formula & case & functional & remark & result \\
\hline
reaction cyclo[CH(Si)CHCHCHCH]* → (Cp)* + Si* on Si-terminated Mo5Si3(110) & - & harmonic transition-state theory on RPBE//rev-vdW-DF2 & - & log10 of the forward rate constant in s⁻¹ (200 °C) 4.4; log10 of the forward rate constant in s⁻¹ (300 °C) 6.0; log10 of the forward rate constant in s⁻¹ (400 °C) 7.1; log10 of the backward rate constant in s⁻¹ (300 °C, per site at unit coverages) 10.4 \\
the reaction Hf(CH3O)(MeCp)2(NH3)* → Hf(CH3O)(MeCp)2(NH2)* + H* on Hf/N-terminated HfN(100) & - & harmonic transition-state theory on RPBE//rev-vdW-DF2 & - & log10 of the forward rate constant in s⁻¹ (200 °C) 8.3; log10 of the forward rate constant in s⁻¹ (300 °C) 9.0; log10 of the forward rate constant in s⁻¹ (400 °C) 9.5; log10 of the backward rate constant in s⁻¹ (300 °C, per site at unit coverages) -7.5 \\
dissociation of adsorbed H2O into adsorbed OH and H on CO-precovered Ir(111) (7.8 CO per nm²) & periodic surface cell of 1.03 square nanometres & harmonic transition-state theory on rev-vdW-DF2 & this method missed its lab check on clean surfaces' barriers; the layer rearranges into a higher form than its reference, and a lower one may exist & log10 of the forward rate constant in s⁻¹ (200 °C) 4.8; log10 of the forward rate constant in s⁻¹ (300 °C) 6.0; log10 of the forward rate constant in s⁻¹ (400 °C) 7.0; log10 of the backward rate constant in s⁻¹ (300 °C, per site at unit coverages) 9.0; log10 of the reaction probability per collision from the gas (300 °C, if the layer doesn't block it) -7.5 \\
reaction Rh(acac)3* → Rh(acac)2* + acac* on Rh(211) predosed with 0.6 CH3 per nm² & 1.78 nm² cell, acac: acetylacetonate & harmonic transition-state theory on rev-vdW-DF2 & this method missed its lab check on clean surfaces' barriers; DFT didn't follow the whole path; may be too fast, as any rise to the separated fragments isn't counted & log10 of the forward rate constant in s⁻¹ (200 °C) 3.9; log10 of the forward rate constant in s⁻¹ (300 °C) 5.4; log10 of the forward rate constant in s⁻¹ (400 °C) 6.5 \\
the reaction Sc(Me-amd)3* → Sc(CH3NC(CH3)NCH2)(Me-amd)2* + H* on Al/Sc-terminated Al3Sc(111) precovered with 6.9 CH3 per nm² & 2.03 nm² cell, Me-amd: N,N'-dimethylacetamidinate & harmonic transition-state theory on rev-vdW-DF2 & this method missed its lab check on clean surfaces' barriers; may be too fast, as any rise to the separated fragments isn't counted & log10 of the forward rate constant in s⁻¹ (200 °C) -1.1; log10 of the forward rate constant in s⁻¹ (300 °C) 1.3; log10 of the forward rate constant in s⁻¹ (400 °C) 3.1; log10 of the reaction probability per collision from the gas (300 °C, if the layer doesn't block it) -11.2 \\
step Al(CH3CH(CH2)CH3)2(EtCp)* ⟶ Al(CH3CH(CH2)CH3)2* + (EtCp)* over Al-terminated RuAl(100) & - & harmonic transition-state theory on RPBE//rev-vdW-DF2 & an adsorbate's ring lies on the surface, and has nearly left its metal; no saddle, and the path may rise further & log10 of the forward rate constant in s⁻¹ (200 °C) 11.4; log10 of the forward rate constant in s⁻¹ (300 °C) 11.5; log10 of the forward rate constant in s⁻¹ (400 °C) 11.6 \\
dissociation of adsorbed CCHCHCCHC into adsorbed CHCCHCHC and adsorbed carbon on the Mo/Si-terminated tetragonal MoSi2(110) surface & - & harmonic transition-state theory on optB88-vdW//rev-vdW-DF2 & the same calculation in rev-vdW-DF2 missed its lab check on barriers & log10 of the forward rate constant in s⁻¹ (200 °C) -4.4; log10 of the forward rate constant in s⁻¹ (300 °C) -1.2; log10 of the forward rate constant in s⁻¹ (400 °C) 1.0; log10 of the backward rate constant in s⁻¹ (300 °C, per site at unit coverages) 0.2 \\
reaction Al(N(CH3)3)* → Al* + N(CH3)3* on Al-terminated D023-ZrAl3(110) & - & harmonic transition-state theory on RPBE//rev-vdW-DF2 & - & log10 of the forward rate constant in s⁻¹ (200 °C) 10.2; log10 of the forward rate constant in s⁻¹ (300 °C) 10.7; log10 of the forward rate constant in s⁻¹ (400 °C) 11.1; log10 of the backward rate constant in s⁻¹ (300 °C, per site at unit coverages) 9.2 \\
surface reaction SiHCl3* → SiCl3* + H* over NiSi(111) (Ni/Si termination) at an acac coverage of 1.9 per nm² & 1.54 nm² cell, acac: acetylacetonate & harmonic transition-state theory on rev-vdW-DF2 & this method missed its lab check on clean surfaces' barriers; may be too fast, as any rise to the separated fragments isn't counted & log10 of the forward rate constant in s⁻¹ (200 °C) 7.5; log10 of the forward rate constant in s⁻¹ (300 °C) 8.2; log10 of the forward rate constant in s⁻¹ (400 °C) 8.8; log10 of the reaction probability per collision from the gas (300 °C, if the layer doesn't block it) -3.9 \\
fragmentation of surface-bound SiH3N(CH3)2 into N(CH3)2 and SiH3 adsorbates on Si-terminated Mo3Si(110) after preadsorption of 7.4 × 10¹⁴ Br atoms/cm² & periodic surface cell of 1.35 square nanometres & harmonic transition-state theory on rev-vdW-DF2 & this method missed its lab check on clean surfaces' barriers; may be too fast, as any rise to the separated fragments isn't counted & log10 of the forward rate constant in s⁻¹ (200 °C) -24.9; log10 of the forward rate constant in s⁻¹ (300 °C) -18.9; log10 of the forward rate constant in s⁻¹ (400 °C) -14.8; log10 of the reaction probability per collision from the gas (300 °C, if the layer doesn't block it) -31.8 \\
dissociation of adsorbed CH3CHCH into CH3CCH* and H* on Al-terminated Ni2Al3(10-11) & - & harmonic transition-state theory on optB88-vdW//rev-vdW-DF2 & the same calculation in rev-vdW-DF2 missed its lab check on barriers & log10 of the forward rate constant in s⁻¹ (200 °C) 8.6; log10 of the forward rate constant in s⁻¹ (300 °C) 9.4; log10 of the forward rate constant in s⁻¹ (400 °C) 10.0; log10 of the backward rate constant in s⁻¹ (300 °C, per site at unit coverages) 4.8 \\
scission of surface-bound SiH3OCH(CH3)2 into surface-bound CH3CH(CH3)O and SiH3 on the Si/Ti termination of Ti5Si3(0001) & - & harmonic transition-state theory on optB88-vdW//rev-vdW-DF2 & the same calculation in rev-vdW-DF2 missed its lab check on barriers; the program warned about an electronic state; the barrier may be too low, as DFT didn't follow the whole path; it probably has a faster way to split & log10 of the forward rate constant in s⁻¹ (200 °C) 10.1; log10 of the forward rate constant in s⁻¹ (300 °C) 10.7; log10 of the forward rate constant in s⁻¹ (400 °C) 11.0; log10 of the backward rate constant in s⁻¹ (300 °C, per site at unit coverages) -0.8; log10 of the reaction probability per collision from the gas (300 °C) 0.0 \\
reaction Al(EtCp)(CH3)* → Al(EtCp)* + CH3* on Al-terminated NiAl(100) & - & harmonic transition-state theory on RPBE//rev-vdW-DF2 & an adsorbate's ring lies on the surface, and has nearly left its metal & log10 of the forward rate constant in s⁻¹ (200 °C) 3.4; log10 of the forward rate constant in s⁻¹ (300 °C) 5.0; log10 of the forward rate constant in s⁻¹ (400 °C) 6.1; log10 of the backward rate constant in s⁻¹ (300 °C, per site at unit coverages) 2.9 \\
reaction SiH2Cl2* → SiH2Cl* + Cl* on Si-terminated C54-TiSi2(111) precovered with 3.9 (Cp) per nm² & periodic surface cell of 1.82 square nanometres & harmonic transition-state theory on RPBE//rev-vdW-DF2 & the layer has a lower arrangement that the search missed; the barrier may be too high, as the path starts above the reactants' lowest state; only an estimate, as no saddle converged; further bonds break past the saddle; the reactant is unbound in this method, so this means little & log10 of the forward rate constant in s⁻¹ (200 °C) -3.6; log10 of the forward rate constant in s⁻¹ (300 °C) -1.0; log10 of the forward rate constant in s⁻¹ (400 °C) 0.7 \\
reaction MoCp(CO)2(NO)* → MoCp(CO)(NO)* + CO* on Mo(110) precovered with 9.1 NH per nm² & periodic surface cell of 1.75 square nanometres & harmonic transition-state theory on RPBE//rev-vdW-DF2 & the layer has a lower arrangement that the search missed; the barrier may be too high, as the path starts above the reactants' lowest state; may be too fast, as any rise to the separated fragments isn't counted & log10 of the forward rate constant in s⁻¹ (200 °C) 0.6; log10 of the forward rate constant in s⁻¹ (300 °C) 2.9; log10 of the forward rate constant in s⁻¹ (400 °C) 4.5; log10 of the reaction probability per collision from the gas (300 °C, if the layer doesn't block it) -0.1 \\
SiCH3* + H* → CH4* + Si* on Si-terminated HfSi(210) (axes b < c < a) & - & harmonic transition-state theory on r2SCAN+rVV10//rev-vdW-DF2 & the same calculation in rev-vdW-DF2 missed its lab check on barriers; a lower path, on which other bonds change too, may exist & log10 of the forward rate constant in s⁻¹ (200 °C, per site at unit coverages) -9.0; log10 of the forward rate constant in s⁻¹ (300 °C, per site at unit coverages) -5.2; log10 of the forward rate constant in s⁻¹ (400 °C, per site at unit coverages) -2.4; log10 of the backward rate constant in s⁻¹ (300 °C, per site at unit coverages) -8.3 \\
reaction AlH3(N(CH3)3)* → AlH2(N(CH3)3)* + H* on Al/Rh-terminated RhAl(110) precovered with 3.0 CH2CHCH2 per nm² & periodic surface cell of 1.01 square nanometres & harmonic transition-state theory on r2SCAN+rVV10//rev-vdW-DF2 & the same calculation in rev-vdW-DF2 missed its lab check on clean surfaces' barriers; may be too fast, as any rise to the separated fragments isn't counted & log10 of the forward rate constant in s⁻¹ (200 °C) 10.9; log10 of the forward rate constant in s⁻¹ (300 °C) 11.3; log10 of the forward rate constant in s⁻¹ (400 °C) 11.5; log10 of the reaction probability per collision from the gas (300 °C, if the layer doesn't block it) 0.0 \\
the reaction Co(Me-amd)2* → Co(Me-amd)* + Me-amd* on Co/Si-terminated CoSi(100) precovered with 14.1 Si per nm² & 1.56 nm² cell, Me-amd: N,N'-dimethylacetamidinate & harmonic transition-state theory on optB88-vdW//rev-vdW-DF2 & the same calculation in rev-vdW-DF2 missed its lab check on clean surfaces' barriers; the surface itself rearranges; the barrier may be far too high, as the path may not begin at the reactant's lowest pose; the saddle is mainly another motion than the bond's breaking; may be too fast, as any rise to the separated fragments isn't counted; DFT didn't follow the whole path & log10 of the forward rate constant in s⁻¹ (200 °C) -1.5; log10 of the forward rate constant in s⁻¹ (300 °C) 0.7; log10 of the forward rate constant in s⁻¹ (400 °C) 2.2 \\
the reaction Al(CH3)3* → Al(CH3)2* + CH3* on Al-terminated γ-TiAl(110) precovered with 17.5 Al per nm² & 1.37 nm² cell & harmonic transition-state theory on rev-vdW-DF2 & this method missed its lab check on clean surfaces' barriers; an adsorbed state may be short-lived & log10 of the forward rate constant in s⁻¹ (200 °C) 12.3; log10 of the forward rate constant in s⁻¹ (300 °C) 12.4; log10 of the forward rate constant in s⁻¹ (400 °C) 12.4; log10 of the backward rate constant in s⁻¹ (300 °C, per site at unit coverages) 10.0 \\
reaction H2* → 2 H* on Al-terminated θ-CuAl2(001) precovered with 7.5 I per nm² & periodic surface cell of 1.46 square nanometres & harmonic transition-state theory on optB88-vdW//rev-vdW-DF2 & the same calculation in rev-vdW-DF2 missed its lab check on clean surfaces' barriers; the surface itself rearranges; the layer rearranges into a higher form than its reference, and a lower one may exist; may include a further rebuilding of the surface & log10 of the forward rate constant in s⁻¹ (200 °C) -3.9; log10 of the forward rate constant in s⁻¹ (300 °C) -1.6; log10 of the forward rate constant in s⁻¹ (400 °C) -0.1; log10 of the backward rate constant in s⁻¹ (300 °C, per site at unit coverages) 4.6; log10 of the reaction probability per collision from the gas (300 °C, if the layer doesn't block it) -12.5 \\
reaction Co(tmeda)Cl2* → CoCl2* + tmeda* on Si-terminated CoSi2(111) precovered with 6.1 I per nm² & 1.49 nm² cell, tmeda: tetramethylethylenediamine & harmonic transition-state theory on rev-vdW-DF2 & this method missed its lab check on clean surfaces' barriers; an adsorbed state may be short-lived; the layer rearranges into a higher form than its reference, and a lower one may exist; the search may have missed a lower arrangement of the layer; getting through the layer probably has a higher barrier; may be too fast, as any rise to the separated fragments isn't counted & log10 of the forward rate constant in s⁻¹ (200 °C) 11.8; log10 of the forward rate constant in s⁻¹ (300 °C) 12.1; log10 of the forward rate constant in s⁻¹ (400 °C) 12.3 \\
reaction Rh(CH2CHCH2)* → Rh* + CH2CHCH2* on Si-terminated MnP-type RhSi(011) (axes b < a < c) precovered with 15.2 Si per nm² & periodic surface cell of 1.58 square nanometres & harmonic transition-state theory on RPBE//rev-vdW-DF2 & the saddle has no imaginary mode on a rigid slab; the surface itself rearranges & log10 of the forward rate constant in s⁻¹ (200 °C) 10.1; log10 of the forward rate constant in s⁻¹ (300 °C) 10.6; log10 of the forward rate constant in s⁻¹ (400 °C) 11.0; log10 of the backward rate constant in s⁻¹ (300 °C, per site at unit coverages) 10.9 \\
the reaction CpH* → (Cp)* + H* on Ni-terminated δ-Ni2Si(100) (axes b < a < c) precovered with 15.3 Si per nm² & 1.05 nm² cell & harmonic transition-state theory on optB88-vdW//rev-vdW-DF2 & the same calculation in rev-vdW-DF2 missed its lab check on clean surfaces' barriers & log10 of the forward rate constant in s⁻¹ (200 °C) 2.4; log10 of the forward rate constant in s⁻¹ (300 °C) 4.5; log10 of the forward rate constant in s⁻¹ (400 °C) 6.0; log10 of the reaction probability per collision from the gas (300 °C) -2.6 \\
SiH3CH3* → SiH2CH3* + H* on a RuSi(110) slab (CsCl type, Ru/Si-terminated) with a preadsorbed O coverage of 13.4 nm⁻² & periodic surface cell of 0.97 square nanometres & harmonic transition-state theory on rev-vdW-DF2 & this method missed its lab check on clean surfaces' barriers; the surface itself rearranges; the layer rearranges into a lower form than its reference; it may split as it lands; the layer has a lower arrangement that the search missed; counts from the reactant's rearranged layer; the top may be too high, as its layer is in a higher form than the reactant's; may include a further rebuilding of the surface; the barrier may be too low, as DFT didn't follow the whole path & log10 of the forward rate constant in s⁻¹ (200 °C) -4.1; log10 of the forward rate constant in s⁻¹ (300 °C) -1.5; log10 of the forward rate constant in s⁻¹ (400 °C) 0.3 \\
the reaction Ru(EtCp)(dmpd)* → Ru(cyclo[C(CH2CH3)CCHCHCH])(dmpd)* + H* on Ru(10-15) precovered with 1.2 (EtCp) per nm² & 1.69 nm² cell, dmpd: 2,4-dimethylpentadienyl & harmonic transition-state theory on rev-vdW-DF2 & this method missed its lab check on clean surfaces' barriers; may be too fast, as any rise to the separated fragments isn't counted & log10 of the forward rate constant in s⁻¹ (200 °C) 2.7; log10 of the forward rate constant in s⁻¹ (300 °C) 4.4; log10 of the forward rate constant in s⁻¹ (400 °C) 5.6; log10 of the reaction probability per collision from the gas (300 °C, if the layer doesn't block it) 0.0 \\
reaction IrCl3* → IrCl2* + Cl* on Si-terminated IrSi(011) (axes b < a < c) precovered with 3.8 N(CH3)2 per nm² & periodic surface cell of 1.57 square nanometres & harmonic transition-state theory on r2SCAN+rVV10//rev-vdW-DF2 & the same calculation in rev-vdW-DF2 missed its lab check on clean surfaces' barriers; the layer rearranges into a higher form than its reference, and a lower one may exist; an adsorbed state may be short-lived; it may split as it lands; the saddle has no imaginary mode on a rigid slab; an earlier saddle may be higher; may be too fast, as any rise to the separated fragments isn't counted & log10 of the forward rate constant in s⁻¹ (200 °C) 11.7; log10 of the forward rate constant in s⁻¹ (300 °C) 11.8; log10 of the forward rate constant in s⁻¹ (400 °C) 11.8 \\
the reaction Co(CO)2(NO)* → Co(CO)(NO)* + CO* on Co(0001) & - & harmonic transition-state theory on rev-vdW-DF2 & this method missed its lab check on barriers; a ligand is bound by another atom than usual & log10 of the forward rate constant in s⁻¹ (400 °C) 10.3 \\
the reaction SiIOCH3* → SiOCH3* + I* on Si-terminated ZrSi2(021) (axes c < a < b) & - & harmonic transition-state theory on RPBE//rev-vdW-DF2 & - & log10 of the forward rate constant in s⁻¹ (200 °C) 9.1; log10 of the forward rate constant in s⁻¹ (300 °C) 9.7; log10 of the forward rate constant in s⁻¹ (400 °C) 10.1; log10 of the backward rate constant in s⁻¹ (300 °C, per site at unit coverages) 2.2 \\
surface reaction AlH2* + CuCl* → AlH2Cl* + Cu* on an Al/Cu-terminated η2-CuAl(001) slab in the b < c < a axis setting & - & harmonic transition-state theory on r2SCAN+rVV10//rev-vdW-DF2 & the same calculation in rev-vdW-DF2 missed its lab check on barriers; the saddle is only one stage's, and another may be higher; DFT didn't follow the whole path & log10 of the forward rate constant in s⁻¹ (200 °C, per site at unit coverages) 9.6; log10 of the forward rate constant in s⁻¹ (300 °C, per site at unit coverages) 10.4; log10 of the forward rate constant in s⁻¹ (400 °C, per site at unit coverages) 10.9; log10 of the backward rate constant in s⁻¹ (300 °C, per site at unit coverages) 13.1 \\
HCl(ad) → Cl(ad) + H(ad) on the Si-terminated NbSi2(10-12) slab pre-dosed with 13.7 O per nm² & periodic surface cell of 1.53 square nanometres & harmonic transition-state theory on RPBE//rev-vdW-DF2 & the surface itself rearranges; the layer rearranges into a lower form than its reference; an adsorbed state may be short-lived; only a state on top of the layer, and a chemisorbed one may have been missed; the layer has a lower arrangement that the search missed; counts from the reactant's rearranged layer; the top may be too high, as its layer is in a higher form than the reactant's; may include a further rebuilding of the surface; a lower path, on which other bonds change too, may exist; no saddle, as the path falls straight to the products & log10 of the forward rate constant in s⁻¹ (200 °C) 10.1; log10 of the forward rate constant in s⁻¹ (300 °C) 10.3; log10 of the forward rate constant in s⁻¹ (400 °C) 10.4 \\
fluorine transfer to the surface (TaF5* → TaF4* + F*) on Si-terminated TaSi2(10-12) with an initial Si adatom density of 11.8 nm⁻² & periodic surface cell of 1.53 square nanometres & harmonic transition-state theory on r2SCAN+rVV10//rev-vdW-DF2 & the same calculation in rev-vdW-DF2 missed its lab check on clean surfaces' barriers; may be too fast, as any rise to the separated fragments isn't counted & log10 of the forward rate constant in s⁻¹ (200 °C) 11.3; log10 of the forward rate constant in s⁻¹ (300 °C) 11.4; log10 of the forward rate constant in s⁻¹ (400 °C) 11.4; log10 of the reaction probability per collision from the gas (300 °C) 0.0 \\
reaction TaCp(NH)(CO)* → TaCp(NH)* + CO* on N-terminated ε-TaN(10-11) & - & harmonic transition-state theory on optB88-vdW//rev-vdW-DF2 & the same calculation in rev-vdW-DF2 missed its lab check on barriers & log10 of the forward rate constant in s⁻¹ (200 °C) 2.3; log10 of the forward rate constant in s⁻¹ (300 °C) 4.3; log10 of the forward rate constant in s⁻¹ (400 °C) 5.7; log10 of the backward rate constant in s⁻¹ (300 °C, per site at unit coverages) 7.8 \\